Task: estimate the r2SCAN+rVV10 result for the reaction SiMe3(NHSiMe3) → C6H18NSi2* + H* (by C-H scission, with the H going to the surface's N; SiMe3(NHSiMe3) = hexamethyldisilazane) on bare (100) face of TiN (lateral cell area: 1.16 nm²).
Answer: d_H-N (new bond, product state) 1.03 Å